DFT results

According to MACE-MPA-0 (machine-learned potential), a neutral In monovacancy in V₆MnIn (Pm3̄) (vs. pure elements, 32 atoms/cell) has a defect formation energy of 1.60 eV.
At the r2SCAN+SOC level, Hf replacing Ta (next to 5 Ru and 3 Ta) in Ta₂Ru (P3̄m1) (1 out of 24) (remark: doubtful: it includes the strain energy of another functional's geometry) shows an energy of substitution of -0.18 eV.